Rb2Sc2Sb2S (I4/mmm)
functional: r2SCAN+rVV10
mean Bader effective charge Q$_B$ of Rb: 0.73 e
mean Bader effective charge Q$_B$ of Sc: 1.64 e
mean Bader effective charge Q$_B$ of Sb: -1.64 e
mean Bader effective charge Q$_B$ of S: -1.47 e